optB86b-vdW on r²SCAN geometries predicts that solute Ru atoms in diniobium nitride (Nb2N) (P-31m) (rich limits from the elemental reference phases or the onset of spontaneous vacancy formation, neglecting secondary compound phases) (remark: not checked against measurements; a lower, disordered structure isn't counted; this route is in doubt) has an equilibrium activation energy for diffusion by the interstitial mechanism, relative to its most stable site (Nb-rich limit) of 4.16 eV and an equilibrium activation energy for diffusion by the interstitial mechanism, relative to its most stable site (N-rich limit) of 5.74 eV. optB86b-vdW on r²SCAN geometries predicts that dissolved Ag in TiSi2 (Fddd) (rich limits set by the pure elements or spontaneous vacancies, ignoring other compounds) (remark: not checked against measurements) has an equilibrium activation energy for diffusion by the interstitial mechanism, relative to its most stable site (Ti-rich limit) of 3.18 eV and an equilibrium activation energy for diffusion by the interstitial mechanism, relative to its most stable site (Si-rich limit) of 2.83 eV. r2SCAN gives solute Ag atoms in dititanium nitride (Ti2N) (P42/mnm) (rich limits from the elemental reference phases or the onset of spontaneous vacancy formation, neglecting secondary compound phases) (remark: not checked against measurements) an equilibrium activation energy for diffusion by the interstitial mechanism, relative to its most stable site (Ti-rich limit) of 1.72 eV and an equilibrium activation energy for diffusion by the interstitial mechanism, relative to its most stable site (N-rich limit) of 3.92 eV. PBEsol on r²SCAN geometries gives solute Ta atoms in molybdenum disilicide (MoSi2) (I4/mmm) (rich limits from the elemental reference phases or the onset of spontaneous vacancy formation, neglecting secondary compound phases) (remark: not checked against measurements; may not be converged with the cell's size; this route is in doubt) an equilibrium activation energy for diffusion by the interstitial mechanism, relative to its most stable site (Mo-rich limit) of 8.57 eV and an equilibrium activation energy for diffusion by the interstitial mechanism, relative to its most stable site (Si-rich limit) of 10.37 eV. RPBE on r²SCAN geometries predicts that solute Mo atoms in cobalt disilicide (CoSi2) (Fm-3m) (rich limits from the elemental reference phases or the onset of spontaneous vacancy formation, neglecting secondary compound phases) (remark: not checked against measurements) has an equilibrium activation energy for diffusion by the interstitial mechanism, relative to its most stable site (Co-rich limit) of 2.93 eV and an equilibrium activation energy for diffusion by the interstitial mechanism, relative to its most stable site (Si-rich limit) of 2.69 eV. PBEsol on r²SCAN geometries gives solute Mn atoms in titanium monocarbide (TiC) (Fm-3m) (rich limits from the elemental reference phases or the onset of spontaneous vacancy formation, neglecting secondary compound phases) (remark: not checked against measurements) an equilibrium activation energy for diffusion by the interstitial mechanism, relative to its most stable site (Ti-rich limit) of 5.22 eV and an equilibrium activation energy for diffusion by the interstitial mechanism, relative to its most stable site (C-rich limit) of 5.89 eV. RPBE on r²SCAN geometries gives solute Au atoms in tantalum disilicide (TaSi2) (P6222) (rich limits from the elemental reference phases or the onset of spontaneous vacancy formation, neglecting secondary compound phases) (remark: not checked against measurements) an equilibrium activation energy for diffusion by the interstitial mechanism, relative to its most stable site (Ta-rich limit) of 4.91 eV and an equilibrium activation energy for diffusion by the interstitial mechanism, relative to its most stable site (Si-rich limit) of 4.24 eV. PBEsol on r²SCAN geometries gives solute Si atoms in titanium mononitride (TiN) (Fm-3m) (rich limits from the elemental reference phases or the onset of spontaneous vacancy formation, neglecting secondary compound phases) (remark: not checked against measurements) an equilibrium activation energy for diffusion by the interstitial mechanism, relative to its most stable site (Ti-rich limit) of 7.92 eV and an equilibrium activation energy for diffusion by the interstitial mechanism, relative to its most stable site (N-rich limit) of 10.46 eV. r2SCAN gives solute Al atoms in nickel monosilicide (NiSi) (Pnma) (rich limits from the elemental reference phases or the onset of spontaneous vacancy formation, neglecting secondary compound phases) (remark: not checked against measurements) an equilibrium activation energy for diffusion by the interstitial mechanism, relative to its most stable site (Ni-rich limit) of 4.88 eV and an equilibrium activation energy for diffusion by the interstitial mechanism, relative to its most stable site (Si-rich limit) of 3.93 eV. PBEsol on r²SCAN geometries predicts that solute Pt atoms in pentatitanium trisilicide (Ti5Si3) (P63/mcm) (rich limits from the elemental reference phases or the onset of spontaneous vacancy formation, neglecting secondary compound phases) (remark: not checked against measurements; a lower electronic state may exist) has an equilibrium activation energy for diffusion by the interstitial mechanism, relative to its most stable site (Ti-rich limit) of 2.28 eV and an equilibrium activation energy for diffusion by the interstitial mechanism, relative to its most stable site (Si-rich limit) of 1.72 eV. PBEsol on r²SCAN geometries gives dissolved Co in WSi2 (I4/mmm) (rich limits set by the pure elements or spontaneous vacancies, ignoring other compounds) (remark: not checked against measurements; may not be converged with the cell's size; the lone guest isn't fully relaxed; this route is in doubt) an equilibrium activation energy for diffusion by the interstitial mechanism, relative to its most stable site (W-rich limit) of 4.43 eV and an equilibrium activation energy for diffusion by the interstitial mechanism, relative to its most stable site (Si-rich limit) of 5.64 eV. optB86b-vdW on r²SCAN geometries predicts that solute Al atoms in molybdenum monocarbide (MoC) (P-6m2) (rich limits from the elemental reference phases or the onset of spontaneous vacancy formation, neglecting secondary compound phases) (remark: not checked against measurements) has an equilibrium activation energy for diffusion by the interstitial mechanism, relative to its most stable site (Mo-rich limit) of 4.56 eV and an equilibrium activation energy for diffusion by the interstitial mechanism, relative to its most stable site (C-rich limit) of 5.01 eV.